DFT (r2SCAN) run on Nb6Mo5Cu intermetallic in Immm, (001) surface, 6.7 Å film finished: vacuum work function = 4.86 eV
HISS run on In2Te (indium telluride), (110) surface slab, about 12 Å thick, with Tl for the outermost In finished: computed E_gap = 0.00 eV